Simulation summary

wurtzite aluminium nitride, complex formed by a hydrogen interstitial defect and a zirconium-on-aluminum substitution, charge -1, spin 1/2, about Cs symmetry, nucleus: Al with 4 N at 1.83 to 1.91 Å, 5.31 Å from the atom with the most spin by r2SCAN on HSE06 geometries (remark: the isotropic part lacks core polarization) → a_iso(²⁷Al) 22.7 MHz, b(²⁷Al) = (A∥ − A_iso)/2 1.02 MHz
α-Al2O3 [R-3c], interstitial Ta, charge +2, spin 1/2, about Ci symmetry, nucleus: Al with 6 O at 1.82 to 2.02 Å, 3.71 Å from the atom with the most spin, mean of 4 alike by PBEsol on HSE06 geometries (remark: this charge is never the stable one; the isotropic part lacks core polarization) → a_iso(²⁷Al) 12.0 MHz, b(²⁷Al) = (A∥ − A_iso)/2 0.82 MHz